Computed values

| compound | symmetry | system | theory | remark | result |
|---|---|---|---|---|---|
| Y$_{2}$Ni$_{6}$Al$_{3}$Tl | C2/m | - | LDA | doubtful: it includes the strain energy of another functional's geometry | enthalpy of mixing ΔH$_{mix}$ from the Cmmm end members YNi$_{3}$Al$_{2}$ and YNi$_{3}$Tl$_{2}$ -1.885 meV per atom |
| SrLaAs$_{2}$O$_{8}$ | I$\bar{4}$ | Sn$_{As}$ center (site 1 of 2), 1-in-4 replacement | PET-MAD-S 1.6 (machine-learned potential) | - | ΔE$_{sub}$ 2.55 eV |
| Y$_{4}$AuCu$_{2}$Zn | R$\bar{3}$m | - | GGA-PBEsol | - | density of states N(E) averaged over approximately E$_{F}$ ± 0.4 eV 0.743 states/eV per atom |
| HfS$_{2}$ (hafnium disulphide) | R$\bar{3}$m | 2D sheet, 3 ML | rVV10 | - | E$_{vac}$ − E$_{CBM}$ 5.35 eV |